First-principles data

We ran ωB97M-V/SMD//B3LYP-D4 with no outer waters on the [Al(H2O)6]3+ cation in aqueous media (octahedral, singlet) and found that its lowest Wiberg index between aluminum and an aqua ligand is 0.37 and its largest Al–water Wiberg bond order is 0.38.